[PET-OMAD-S (machine-learned potential)] GaSb-I: Vickers hardness (empirical estimate) = 3.937 GPa, longitudinal speed of sound in a polycrystal = 3.852 km/s, transverse speed of sound in a polycrystal = 2.162 km/s, elastic Debye temperature = 234.5 K [observed: Knoop hardness = 4.48 GPa (sphalerite, varies by 0.27 GPa with indenter orientation), longitudinal speed of sound = 4.26 km/s (298 K), transverse speed of sound = 2.52 km/s, Debye temperature = 265 K (bulk value)]